DFT results

Task: estimate the r²SCAN+rVV10 result for a C atom (in C2HF3O2; bonded to 3 F and C) of reacted CF3COOH (turned into C3H4F3O2 (with CH3 from the slab, on Si)) on (101) surface of α-cristobalite SiO₂ bearing 2.4 trimethylsiloxy and 2.4 OH groups per square nanometer (coverage 0.61 per nm²) (remark: one of several forms of this termination; other products may be lower).
Answer: C-F bond length (min) 1.34 angstrom, distance from C to its farthest bonded F neighbor 1.35 angstrom, C-C bond distance 1.55 angstrom and vertical distance above the highest heavy atom of the adsorbate-free surface 0.1 angstrom

Task: estimate the r²SCAN+rVV10 result for a C atom (in CF2; bonded to 2 F, and to Ta of the surface) of reacted CF4 (split into CF2 (on Ta) and 2 × F (on Ta)) on bare, distorted (100) surface of cubic TaN (coverage 0.65 per nm²) (remark: the thin slab distorts; the surface is metastable, as it has a lower form; other products may be lower).
Answer: C-F bond length (min) 1.32 angstrom, distance from C to its farthest bonded F neighbor 1.33 angstrom, C–Ta bond length to the surface 2.09 angstrom and vertical distance above the highest heavy atom of the adsorbate-free surface 1.6 angstrom